DFT results

We ran r²SCAN ΔSCF on Cl on O's site next to Ge on Al's site in α-Al2O3 (space group R-3c) (charge 0, atom: Al with 5 O at 1.79 to 2.01 Å and 1 Cl at 2.13 Å, 2.1 Å from the defect) (remark: such values missed their lab check, which had only other elements) and found that its Al 2p binding energy shift with respect to the pristine bulk is 0.01 eV, its initial-state Al 2p binding-energy shift with respect to the pristine crystal is 0.16 eV and its final-state contribution to the Al 2p core-level shift relative to the perfect crystal is -0.15 eV.

We ran DD-PBE0 on HSE06 geometries on $\mathrm{B_{Si}}$ in α-quartz SiO$_{2}$ (space group #154) (charge 0, spin 1/2, about C1 symmetry, nucleus: Si with 4 O at 1.61 Å, 4.14 Å from the atom with the most spin) and found that its N↑ − N↓ in the atom's Voronoi cell is 0.000 electrons.

We ran LAK ΔSCF on r²SCAN geometries on an In atom (neighbours O at 2.10, 2.10, 2.12, 2.17 and 2.21 Å; nearest metal In at 3.17 Å; 2.52 Å from the defect) at an O vacancy (charge +2; the missing O was bonded to 3 In and 1 Ga; nearest metals Ga at 1.9 Å, In at 2.3 Å, In at 2.5 Å, In at 2.5 Å and In at 3.4 Å) in non-crystalline In-Ga oxide of metal composition In:Ga = 3:1 (remark: not checked against measurements; a learned potential made the glass; includes a lasting rearrangement of the glass; without the cell's charged background, about 0.2 eV higher per unit of positive charge) and found that its In 3d BE shift vs. mean In BE of the defect-free film is 0.16 eV.

We ran r²SCAN+rVV10 on a C atom (bonded to 2 O and C) of intact adsorbed acetic acid on bare, unpassivated (100) MgO (at a coverage of 0.71/nm²) (remark: at best metastable, as a reacted form is lower) and found that its smallest bonded C–O distance is 1.21 Å, its longest C–O bond length is 1.34 Å, its C–C bond length is 1.49 Å and its z coordinate relative to the highest non-hydrogen atom of the slab without adsorbate is 3.2 Å.

When hydrogen interstitial defect in a-In-Ga-O, In/Ga = 2/1 (q = -1, H attached to an O that binds In at 2.18 Å, 2.19 Å and 2.25 Å, with the second-nearest O 1.44 Å from H) is calculated with r²SCAN (remark: a learned potential made the glass; this method's wavenumbers just missed their lab check), the ω(O-H), harmonic stretch is 2578 1/cm, the interatomic distance of the O–H bond is 1.021 Å and the q$_{Bader}$(H) is 0.64 e.

When an ordered alloy with Mg on 1 of 8 Ga sites in GaAs (space group F-43m) (neutral Ga7MgAs8 cell of symmetry F-43m, in shear on (111) along [11-2], other stresses relaxed) is calculated with r²SCAN, the τ$_{true}$ at shear strain γ = 1.4% is 0.34 GPa, the τ$_{true}$ at shear strain γ = 3.5% is 0.85 GPa, the τ$_{true}$ at shear strain γ = 7% is 1.67 GPa, the τ$_{true}$ at shear strain γ = 10.5% is 2.45 GPa, the τ$_{true}$ at shear strain γ = 14% is 3.14 GPa and the τ$_{true}$ at shear strain γ = 17.5% is 3.73 GPa.

When a surface O atom (bonded to 2 Zr, and to Si of the adsorbate; 0.1 Å above the adsorbate-free surface's top heavy atom) beside reacted Si2H6 (split into SiH3 (on O) and SiH3 (on Zr)) on clean monoclinic ZrO$_{2}$(-111) slab (at a coverage of 0.75/nm²) is calculated with PBEsol ΔSCF on r²SCAN+rVV10 geometries (remark: its lab check passed, but had no case like this; other products may be lower), the O 1s XPS binding energy referred to the vacuum level of the surface before adsorption and calibrated to a single measured peak is 536.10 eV and the XPS chemical shift of O 1s from the substrate component is 0.77 eV.

We ran ωB97M-V//r²SCAN+rVV10 on the reaction O-Hf(NEt2)3* + H2O → O-Hf(NEt2)2(OH)* + HNEt2 (co-reactant's ligand exchange; following O-H* + Hf(NEt2)4 → O-Hf(NEt2)3* + HNEt2; the grafted Hf is bonded to two O of the surface) on hydroxylated monoclinic HfO$_{2}$(-111) with 2.3 terminal and 2.3 bridging OH/nm² (1.31 nm² surface cell) (remark: not checked against measurements) and found that its precursor-state adsorption energy before reaction (negative = bound) is -1.31 eV, its energy of reaction between isolated reactants and isolated products is -1.08 eV and its energy of the adsorbed products relative to the separated reactants, before desorption is -0.37 eV.